Simulation summary

Within r²SCAN+rVV10, NaCl-type LaN (along: 1 0 0) is found to have an ideal strength in tension of 13.3 GPa and a strain at ultimate tensile strength (UTS) of 20 %.